{"formula": "adsorbed SiH3CH3 on Cu(111)", "xc": "RPBE//rev-vdW-DF2", "remark": "the same calculation in rev-vdW-DF2 missed its lab check", "energy of adsorption (negative = exothermic) [eV]": 0.38, "ΔE_form with CH4, SiH4 and H2 gases as the energy reference [eV]": 0.70}
{"formula": "adsorbed F atom on F-precovered Ir(211), precoverage 5.5 × 10¹⁴ cm⁻²", "case": "in-plane cell area 1.09 nm²", "xc": "rev-vdW-DF2", "remark": "this method missed its lab check on clean surfaces", "energy of adsorption (negative = exothermic) [eV]": -3.46, "E_ads − E_ads(clean surface), positive if weaker [eV]": 0.79}
{"formula": "BH2OC(CH3)(CHC(CH3)(O)) adsorbed on Mo(110)", "xc": "RPBE//rev-vdW-DF2", "remark": "the same calculation in rev-vdW-DF2 missed its lab check", "energy of adsorption (negative = exothermic) [eV]": -1.35, "formation energy (gas-phase reference states: BH3, H2O, CH4, H2) [eV]": 3.29}
{"formula": "CH3 adsorbate on non-crystalline HfO2 with an areal density of 6.7 OH groups per nm²", "case": "adsorbed without dissociation, 0.84/nm²", "xc": "HSE06-D3//r²SCAN+rVV10", "remark": "not checked against measurements; one small patch, and a learned potential made the glass", "adsorption energy, defined as E(adsorbate/surface) − E(surface) − E(free adsorbate) [eV]": -0.24}
{"formula": "Pt(MeCp)Me3 adsorbed on Si(100)-(2×1), with one H on each dimer atom", "case": "adsorbed without dissociation, 0.85/nm²", "xc": "rev-vdW-DF2//r²SCAN+rVV10", "remark": "not checked against measurements", "adsorption energy, defined as E(adsorbate/surface) − E(surface) − E(free adsorbate) [eV]": -0.51}
{"formula": "HCHO surface species on a Mo5Si3(110) slab with silicon termination", "xc": "r²SCAN+rVV10//rev-vdW-DF2", "remark": "the same calculation in rev-vdW-DF2 missed its lab check", "energy of adsorption (negative = exothermic) [eV]": -2.13, "ΔE_form with CH4, H2O and H2 gases as the energy reference [eV]": 0.48}
{"formula": "SiMeCl3 adsorbed on α-cristobalite SiO2(101) with 2.4 OSiMe3 and 2.4 OH per nm²", "case": "adsorbed without dissociation, 0.61/nm²", "xc": "ωB97M-V//r²SCAN+rVV10", "remark": "not checked against measurements; one of several forms of this termination", "adsorption energy, defined as E(adsorbate/surface) − E(surface) − E(free adsorbate) [eV]": -0.49}
{"formula": "AlH2(CH3) adsorbed on Al/Co-terminated CoAl(110)", "xc": "RPBE//rev-vdW-DF2", "remark": "the same calculation in rev-vdW-DF2 missed its lab check", "energy of adsorption (negative = exothermic) [eV]": -3.11, "formation energy relative to Al(s), CH4(g) and H2(g) [eV]": -1.56}
{"formula": "AlMe2(OiPr) adsorbed on amorphous Si3N4 with 4.3 NH2 and 4.3 NH per nm²", "case": "coverage 0.86 per nm², intact", "xc": "r²SCAN+rVV10", "remark": "not checked against measurements; one small patch, and a learned potential made the glass; counts from the monomer, though the vapour can be largely dimers; the surface is metastable, as it has a lower form", "adsorption energy, defined as E(adsorbate/surface) − E(surface) − E(free adsorbate) [eV]": -1.98}
{"formula": "MoO2Cl2/fluorinated m-ZrO2(-111) (18.0 F nm⁻²)", "case": "adsorbed without dissociation, 0.75/nm²", "xc": "rev-vdW-DF2//r²SCAN+rVV10", "remark": "not checked against measurements; the surface is metastable, as it has a lower form; a bond of the surface opens", "adsorption energy, defined as E(adsorbate/surface) − E(surface) − E(free adsorbate) [eV]": -0.78}
{"formula": "SiHF3 adsorbed on Si-terminated IrSi(011) (axes b < a < c)", "xc": "r²SCAN+rVV10//rev-vdW-DF2", "remark": "the same calculation in rev-vdW-DF2 missed its lab check", "energy of adsorption (negative = exothermic) [eV]": -0.32, "ΔE_form with HF, SiH4 and H2 gases as the energy reference [eV]": -4.47}
{"formula": "Hf(NMe2)4 adsorbed on GaN(0001), with OH on three in four of the top Ga atoms and H2O on the rest", "case": "coverage 0.95 per nm², intact", "xc": "ωB97M-V//r²SCAN+rVV10", "remark": "not checked against measurements; the slab has an unscreened polarization field; the surface is metastable, as it has a lower form; at best metastable, as a reacted form is lower in r2SCAN+rVV10", "adsorption energy, defined as E(adsorbate/surface) − E(surface) − E(free adsorbate) [eV]": -0.83}
{"formula": "tricarbonyl(1,3-cyclohexadiene)ruthenium adsorbed on amorphous Al2O3 with 7.2 OH per nm²", "case": "adsorbed without dissociation, 0.90/nm²", "xc": "RPBE-D3//r²SCAN+rVV10", "remark": "not checked against measurements; one small patch, and a learned potential made the glass; the surface is metastable, as it has a lower form", "adsorption energy, defined as E(adsorbate/surface) − E(surface) − E(free adsorbate) [eV]": -0.83}
{"formula": "SiH3Cl adsorbed on the clean anatase TiO2(101) surface", "case": "adsorbed without dissociation, 0.86/nm²", "xc": "RPBE-D3//r²SCAN+rVV10", "remark": "not checked against measurements; at best metastable, as a reacted form is lower in r2SCAN+rVV10", "adsorption energy, defined as E(adsorbate/surface) − E(surface) − E(free adsorbate) [eV]": -0.48}
{"formula": "SiH3(NiPr2) on clean Co(0001)", "case": "adsorbed without dissociation, 1.19/nm²", "xc": "rev-vdW-DF2", "remark": "the same calculation in r2SCAN+rVV10 missed its lab check; at best metastable, as a reacted form is lower in r2SCAN+rVV10", "adsorption energy, defined as E(adsorbate/surface) − E(surface) − E(free adsorbate) [eV]": -0.74}
{"formula": "SiBr2(ads) on hex. MoSi2(10-11) (Si-term.)", "xc": "r²SCAN+rVV10//rev-vdW-DF2", "remark": "the same calculation in rev-vdW-DF2 missed its lab check; some starts fell apart, so it may be short-lived", "energy of adsorption (negative = exothermic) [eV]": -2.78, "ΔE_form with HBr, SiH4 and H2 gases as the energy reference [eV]": -2.73}
{"formula": "Cu(acac)2 adsorbed on Al-terminated θ-CuAl2(001) precovered with 1.1 acac per nm²", "case": "1.83 nm² cell, acac: acetylacetonate", "xc": "RPBE//rev-vdW-DF2", "remark": "the same calculation in rev-vdW-DF2 missed its lab check on clean surfaces; it may split as it lands", "energy of adsorption (negative = exothermic) [eV]": -1.91}
{"formula": "cyclo[CH(CH2CH3)CH2CH2CH2CH2] surface species on ruthenium (0001)", "xc": "rev-vdW-DF2", "remark": "this method missed its lab check", "energy of adsorption (negative = exothermic) [eV]": -0.85, "ΔE_form (ref. CH4(g) and H2(g)) [eV]": 3.78}
{"formula": "Hf(NMe2)4 adsorbed on amorphous InGaZnO4 with 6.9 OH per nm²", "case": "adsorbed without dissociation, 0.86/nm²", "xc": "HSE06-D3//r²SCAN+rVV10", "remark": "not checked against measurements; one small patch, and a learned potential made the glass; the surface is metastable, as it has a lower form", "adsorption energy, defined as E(adsorbate/surface) − E(surface) − E(free adsorbate) [eV]": -2.64}
{"formula": "CH2CCH2 surface species on a RuAl(100) slab with aluminum termination", "xc": "optB88-vdW//rev-vdW-DF2", "remark": "the same calculation in rev-vdW-DF2 missed its lab check", "energy of adsorption (negative = exothermic) [eV]": -1.83, "ΔE_form (ref. CH4(g) and H2(g)) [eV]": 2.82}
{"formula": "NH3 adsorbed on Rh(111)", "xc": "rev-vdW-DF2", "remark": "this method missed its lab check", "energy of adsorption (negative = exothermic) [eV]": -1.14}
{"formula": "adsorbed H2O on Ge(111):Cl with every surface Ge site bearing one Cl", "case": "adsorbed without dissociation, 0.80/nm²", "xc": "ωB97M-V//r²SCAN+rVV10", "remark": "not checked against measurements", "adsorption energy, defined as E(adsorbate/surface) − E(surface) − E(free adsorbate) [eV]": -0.12}